Simulation summary

compound; space group; system; method; remark; result
GaN; -; Li substituting for Ga neighboring O substituting for N, total magnetization (μB): 2 for q = +1, 1 for q = 0; DD-r2SCAN + one-dimensional multiphonon theory with HSE06 coupling; "the carrier changes its orbital on the way; from an extrapolated curve; such values missed their lab check badly, and real capture can be far faster"; hole-capture cross section of the 0 charge state at room temperature, direct multiphonon process 2.2e-15 cm²
AlN; -; Co substituting for Al, total magnetization (μB): 4 for q = 0, 3 for q = -1; HSE06 + one-dimensional multiphonon theory; "from an extrapolated curve; other routes probably dominate; depends on where the coupling is taken; such values missed their lab check badly, and real capture can be far faster"; "hole-capture cross section of the -1 charge state at room temperature, direct multiphonon process 8.4e-21 cm²; hole-capture cross section of the -1 charge state at 150 K, direct multiphonon process 1.1e-20 cm²; hole-capture cross section of the -1 charge state at 450 K, direct multiphonon process 1.3e-20 cm²; hole capture coefficient Cp at room temperature by direct multiphonon capture, initial charge state -1 7.8e-14 cm³/s; local Arrhenius activation energy of the cross-section for capturing a hole at charge -1, near 300 K 0.01 eV"
cubic Y2O3; Ia-3; Ge on Y's site, on the Y site with 6 O neighbours at a mean 2.28 Å, net spin 1 μB at charge 0 and 0 μB at charge -1; HISS + one-dimensional multiphonon theory with HSE06 coupling; "one charge is never the lowest (negative U); one vibration describes it poorly; such values missed their lab check badly, and real capture can be far faster"; electron capture cross section by direct multiphonon emission at room temperature for the defect in charge state 0 1.7e-17 cm²
monoclinic ZrO2; -; interstitial C atom, total magnetization (μB): 0 for q = +2, 1 for q = +1; DD-r2SCAN + one-dimensional multiphonon theory with HSE06 coupling; "one charge is never the lowest (negative U); the host also self-traps holes; depends on where the coupling is taken; such values missed their lab check badly, and real capture can be far faster"; hole-capture cross section of the +1 charge state at room temperature, direct multiphonon process 5.2e-24 cm²
α-quartz SiO2; P3_221; P substituting for Si neighboring P substituting for Si, total magnetization (μB): 1 for q = +1, 0 for q = 0; HISS + one-dimensional multiphonon theory with HSE06 coupling; "one charge is never the lowest (negative U); one vibration describes it poorly; such values missed their lab check badly, and real capture can be far faster"; hole-capture cross section of the 0 charge state at room temperature, direct multiphonon process 3.4e-23 cm²
zinc-blende InP; F-43m; Rh on In's site, net spin 2 μB at charge 0 and 3 μB at charge -1; HISS + one-dimensional multiphonon theory with HSE06 coupling; "the spin is unsure; such values missed their lab check badly, and real capture can be far faster"; electron capture cross section by direct multiphonon emission at room temperature for the defect in charge state 0 6.2e-24 cm²
β-Si3N4; -; C substituting for Si, total magnetization (μB): 1 for q = -1, 0 for q = -2; HSE06 + one-dimensional multiphonon theory; "one charge is never the lowest (negative U); such values missed their lab check badly, and real capture can be far faster"; "electron capture cross section by direct multiphonon emission at room temperature for the defect in charge state -1 1.7e-16 cm²; electron capture cross section by direct multiphonon emission at 150 K for the defect in charge state -1 2.6e-17 cm²; electron capture cross section by direct multiphonon emission at 450 K for the defect in charge state -1 3.6e-16 cm²; direct multiphonon electron capture coefficient at room temperature for the defect in charge state -1 2.3e-09 cm³/s; activation energy of the electron capture cross-section near 300 K, charge state -1 0.06 eV"
cassiterite (SnO2); -; Fe substituting for Sn, total magnetization (μB): 4 for q = 0, 5 for q = -1; HSE06 + one-dimensional multiphonon theory; "from an extrapolated curve; other routes probably dominate; such values missed their lab check badly, and real capture can be far faster"; "hole-capture cross section of the -1 charge state at room temperature, direct multiphonon process 2.6e-17 cm²; hole-capture cross section of the -1 charge state at 150 K, direct multiphonon process 5.4e-17 cm²; hole-capture cross section of the -1 charge state at 450 K, direct multiphonon process 1.6e-17 cm²; hole capture coefficient Cp at room temperature by direct multiphonon capture, initial charge state -1 2.6e-10 cm³/s; local Arrhenius activation energy of the cross-section for capturing a hole at charge -1, near 300 K -0.03 eV"
MgO; -; Co substituting for Mg, total magnetization (μB): 1 for q = +2, 0 for q = +1; DD-r2SCAN + one-dimensional multiphonon theory with HSE06 coupling; "the spin is unsure; a lower electronic state was found; other routes probably dominate; such values missed their lab check badly, and real capture can be far faster"; hole-capture cross section of the +1 charge state at room temperature, direct multiphonon process 3.6e-23 cm²
hexagonal La2O3; -; Cr substituting for La, total magnetization (μB): 5 for q = -2, 4 for q = -3; DD-r2SCAN + one-dimensional multiphonon theory with HSE06 coupling; "one charge is never the lowest (negative U); the spin is unsure; it has rearranged away from the named sites; from an extrapolated curve; such values missed their lab check badly, and real capture can be far faster"; electron capture cross section by direct multiphonon emission at room temperature for the defect in charge state -2 5.2e-17 cm²
InGaZnO4; P2/m; Al substituting for Ga neighboring a vacancy on the Ga sublattice, ordered cation arrangement, net magnetization 1 μB (q = 0), 0 μB (q = -1); HSE06 + one-dimensional multiphonon theory; "one charge is never the lowest (negative U); the carrier changes its orbital on the way; from an extrapolated curve; other routes probably dominate; such values missed their lab check badly, and real capture can be far faster"; "hole-capture cross section of the -1 charge state at room temperature, direct multiphonon process 4.1e-15 cm²; hole-capture cross section of the -1 charge state at 150 K, direct multiphonon process 6.1e-15 cm²; hole-capture cross section of the -1 charge state at 450 K, direct multiphonon process 3.1e-15 cm²; hole capture coefficient Cp at room temperature by direct multiphonon capture, initial charge state -1 3.3e-08 cm³/s; local Arrhenius activation energy of the cross-section for capturing a hole at charge -1, near 300 K -0.02 eV"
alpha-Al2O3; R-3c; Mg on Al's site next to a vacancy of O, net spin 1 μB at charge 0 and 0 μB at charge -1; r2SCAN + one-dimensional multiphonon theory with HSE06 coupling; "from an extrapolated curve; other routes probably dominate; such values missed their lab check badly, and real capture can be far faster"; hole-capture cross section of the -1 charge state at room temperature, direct multiphonon process 2.3e-22 cm²
beta-Ga2O3; C2/m; vacancy on the Ga sublattice neighboring an interstitial H atom, gallium site having 4 oxygen neighbours, mean distance 1.84 Å, excess of spin-up over spin-down worth 1 μB at charge +1 and 2 μB at charge 0, charge +1 relaxed to a metastable form; DD-r2SCAN + one-dimensional multiphonon theory with HSE06 coupling; "may be a broken-symmetry spin state; one charge is never the lowest (negative U); the spin is unsure; the carrier's state changes on the way, so the curve is extrapolated; from an extrapolated curve; other routes probably dominate; such values missed their lab check badly, and real capture can be far faster"; electron capture cross section by direct multiphonon emission at room temperature for the defect in charge state +1 2.2e-24 cm²
bixbyite In2O3; Ia-3; Ru on In's site, on the In site with 6 O neighbours at a mean 2.18 Å, net spin 3 μB at charge +2 and 2 μB at charge +1; HISS + one-dimensional multiphonon theory with HSE06 coupling; "from an extrapolated curve; other routes probably dominate; depends on where the coupling is taken; such values missed their lab check badly, and real capture can be far faster"; electron capture cross section by direct multiphonon emission at room temperature for the defect in charge state +2 1.4e-18 cm²
HfO2; Pca2_1; C substituting for O, oxygen site having 4 hafnium neighbours, mean distance 2.18 Å, excess of spin-up over spin-down worth 0 μB at charge +2 and 1 μB at charge +1, charge +2 relaxed to a metastable form; DD-r2SCAN + one-dimensional multiphonon theory with HSE06 coupling; "a lower electronic state was found; such values missed their lab check badly, and real capture can be far faster"; hole-capture cross section of the +1 charge state at room temperature, direct multiphonon process 5.4e-23 cm²
anatase TiO2; -; Zn substituting for Ti, total magnetization (μB): 1 for q = -1, 0 for q = -2; HISS + one-dimensional multiphonon theory with HSE06 coupling; "one charge is never the lowest (negative U); other routes probably dominate; such values missed their lab check badly, and real capture can be far faster"; electron capture cross section by direct multiphonon emission at room temperature for the defect in charge state -1 2.8e-21 cm²
GaP; -; native P interstitial, total magnetic moment 0 μB for q = +1 and 1 μB for q = 0, metastable configuration at q = 0; r2SCAN + one-dimensional multiphonon theory with HSE06 coupling; "the carrier changes its orbital on the way; from an extrapolated curve; other routes probably dominate; near or past the s-wave limit, so it only shows fast capture; such values missed their lab check badly, and real capture can be far faster"; electron capture cross section by direct multiphonon emission at room temperature for the defect in charge state +1 2.1e-13 cm²
ZnO; -; S substituting for O neighboring a vacancy on the O sublattice, total magnetic moment 0 μB for q = +2 and 1 μB for q = +1, metastable configuration at q = +1; HSE06 + one-dimensional multiphonon theory; "one charge is never the lowest (negative U); such values missed their lab check badly, and real capture can be far faster"; "hole-capture cross section of the +1 charge state at room temperature, direct multiphonon process 7.9e-21 cm²; hole-capture cross section of the +1 charge state at 150 K, direct multiphonon process 1.9e-22 cm²; hole-capture cross section of the +1 charge state at 450 K, direct multiphonon process 4.9e-20 cm²; hole capture coefficient Cp at room temperature by direct multiphonon capture, initial charge state +1 7.1e-14 cm³/s; local Arrhenius activation energy of the cross-section for capturing a hole at charge +1, near 300 K 0.13 eV"
3C-SiC; -; Zn substituting for Si, total magnetization (μB): 3 for q = +1, 2 for q = 0; DD-r2SCAN + one-dimensional multiphonon theory with HSE06 coupling; "from an extrapolated curve; such values missed their lab check badly, and real capture can be far faster"; hole-capture cross section of the 0 charge state at room temperature, direct multiphonon process 8.9e-15 cm²
diamond cubic Si; Fd-3m; Bi on Si's site next to interstitial C, net spin 1 μB at charge 0 and 0 μB at charge -1; HISS + one-dimensional multiphonon theory with HSE06 coupling; "other routes probably dominate; such values missed their lab check badly, and real capture can be far faster"; electron capture cross section by direct multiphonon emission at room temperature for the defect in charge state 0 3.8e-16 cm²
HfZrO4; Pc; Si on Hf's site, net spin 1 μB at charge -1 and 0 μB at charge -2; HISS + one-dimensional multiphonon theory with HSE06 coupling; such values missed their lab check badly, and real capture can be far faster; electron capture cross section by direct multiphonon emission at room temperature for the defect in charge state -1 1.9e-17 cm²
ceria (CeO2); -; Sc substituting for Ce, total magnetization (μB): 2 for q = +1, 1 for q = 0; HISS + one-dimensional multiphonon theory with HSE06 coupling; "the same atoms are lower as another defect; the carrier changes its orbital on the way; from an extrapolated curve; such values missed their lab check badly, and real capture can be far faster"; hole-capture cross section of the 0 charge state at room temperature, direct multiphonon process 1.7e-14 cm²
wurtzite BeO; P6_3mc; vacancy on the O sublattice, total magnetization (μB): 1 for q = +1, 0 for q = 0; r2SCAN + one-dimensional multiphonon theory with HSE06 coupling; such values missed their lab check badly, and real capture can be far faster; hole-capture cross section of the 0 charge state at room temperature, direct multiphonon process 4.3e-19 cm²
tetragonal SrTiO3; I4/mcm; Ru substituting for Ti, total magnetization (μB): 3 for q = +1, 2 for q = 0; HSE06 + one-dimensional multiphonon theory; "the carrier changes its orbital on the way; depends on the cell's size; may include a distortion of the host itself; depends on where the coupling is taken; such values missed their lab check badly, and real capture can be far faster"; "hole-capture cross section of the 0 charge state at room temperature, direct multiphonon process 3.6e-19 cm²; hole-capture cross section of the 0 charge state at 150 K, direct multiphonon process 2.4e-19 cm²; hole-capture cross section of the 0 charge state at 450 K, direct multiphonon process 7.3e-19 cm²; hole capture coefficient Cp at room temperature by direct multiphonon capture, initial charge state 0 2.3e-12 cm³/s; local Arrhenius activation energy of the cross-section for capturing a hole at charge 0, near 300 K 0.03 eV"